crystal; space group; case; theory; calculated widest gap in the density of states around EF [eV]; calculated energy gap between occupied and unoccupied states [eV]
Ga4Al3As7; Imm2; S substitutional on As (site 4 of 7), site fraction 1/14; HSE; 1.540; 0.000